SrV3O7 (Pmmn) by LDA+U -> calculated largest spacing between adjacent energy levels near the Fermi level 2.062 eV, calculated ε(lowest unoccupied) − ε(highest occupied) 2.062 eV
2H-CuAlO2 (P6_3/mmc), Ta-for-Cu substitution, 25% Ta by HSE06 (remark: doubtful: the moment doesn't fit the electron count, so bands are partly filled on this k-mesh) -> calculated ε(lowest unoccupied) − ε(highest occupied) 0.000 eV, net spin magnetization integrated over the cell 0.625 μB, max. atomic spin moment m_s 0.392 μB
(100) PdZrAs2 surface (P4/nmm), 3.9 Å film by PBEsol -> work function φ 4.5 eV
(11-20) HfZrBiSb surface (P-3m1), 10.3 Å film by HSE06 -> calculated E_gap 0.0 eV
WO3 (P4/nmm) by WC -> ΔE_f -2.2 eV/atom; vs expt.: WO3 (P21/c): formation enthalpy = -843.5 kJ/mol
K2CdCl4 (C2/m) by r²SCAN -> ΔE_f -1.9 eV/atom
Mg4AuSn (R-3m), Mn-for-Mg substitution (10-fold site), 1 in 16 by PBEsol (remark: doubtful) -> net spin magnetization integrated over the cell 3.652 μB
hexagonal Ga2S3 (P61), In substituting for Ga (site 2 of 2), 1 in 12 by r²SCAN -> a-axis length 6.524 Å, c lattice constant 18.23 Å, mean dopant–neighbour distance over the 4 closest atoms 2.473 Å, ΔV/V (per-atom volumes) 2.013 %
(11-20) Sc3Sb2S surface (P-3m1), 7.8 Å film by HSE06 -> calculated E_gap 0.0 eV
D019 Mg3Y (P63/mmc), neutral H interstitial, 24-atom cell, Y-rich by PET-OMAD-S (machine-learned potential) -> defect formation energy -0.5 eV
PdTeI2 (P2_1/m), freestanding sheet, 1 layer by optB88-vdW -> CBM depth below vacuum 5.5 eV
LaRh2SbAs (P4/nmm) by PET-OMat-S (machine-learned potential) -> modulus of rigidity (Hill average) 36.21 GPa, E_Hill 98.50 GPa, single-crystal elastic constant C11 167.9 GPa, single-crystal elastic constant C12 80.46 GPa, single-crystal elastic constant C13 97.14 GPa, single-crystal elastic constant C33 172.7 GPa